monoclinic trivanadium pentoxide (No. 15) by r2SCAN+U (remark: not an altermagnet) -> degree of spin polarisation of a current flowing in the best direction 0.00 %, maximum altermagnetic spin splitting 0.00 eV, average altermagnetic (AM) splitting of opposite-spin bands 0.000 eV
tetragonal KMn₂P₂ (No. 139) by DFT-r2SCAN -> net magnetic moment μ 0.00 μB per atom
Cu2VO3 (C2/m) by r2SCAN+U -> ρ 5.29 g cm⁻³, ΔE vs. competing phases 56 meV/atom
Heusler Ir2MnAl (Fm-3m) by DFT-r2SCAN -> ρ 14.11 g cm⁻³, ΔE vs. competing phases 18 meV/atom, cohesion energy 6.02 eV/atom, Fermi-level density of states 0.44 per eV per atom
orthorhombic SrLuAuTe₃ (No. 63) by r2SCAN+rVV10 -> volume 29.4 Å^3/atom
monoclinic CaYCuO₃ (No. 11) by DFT-r2SCAN -> ΔEf -2.79 eV/atom
Na4Cd2Bi2O (I4/mmm), (103) surface by r2SCAN+rVV10 -> E_surf 0.52 J m⁻²
orthorhombic RuSb₃ (No. 62) by a learned potential, on a structure that the potential relaxed and DFT didn't -> MLIP-relaxed volume (no DFT relaxation) 24.11 Å^3/atom, ΔEf with both energy and relaxation from an ML potential instead of DFT -0.018 eV/atom, energy relative to competing phases from a machine-learning potential, on a geometry optimized with the potential but not with DFT 238 meV/atom
Cu5O4F (P-1) by DFT-r2SCAN -> ΔEf -0.84 eV/atom
monoclinic AlHf₃N₅ (No. 11) by DFT-r2SCAN -> calculated bandgap energy 1.38 eV
CsGa3Te8Cl12 (P1) by DFT-HSE06 -> calculated smallest direct gap 1.46 eV, calculated fundamental gap including spin–orbit effects 1.45 eV
monoclinic Ba₅CuC₂O₂ (No. 12) by DFT-r2SCAN (remark: the magnetic order is undecided) -> net magnetic moment μ 0.00 μB per atom
monoclinic SrLa₂CuO₅ (No. 12) by DFT-r2SCAN -> ρ 6.26 g cm⁻³, ΔE vs. competing phases 6 meV/atom, cohesion energy 5.99 eV/atom
CaRu2Se5 (Pc) by DFT-r2SCAN -> net magnetic moment μ 0.00 μB per atom
monoclinic GaAsSe (No. 6), (010) surface by DFT-r2SCAN -> E_vac − EF 5.27 eV
rhombohedral Mg₆Ti₈N₇ (No. 166) by DFT-r2SCAN -> volume 13.2 Å^3/atom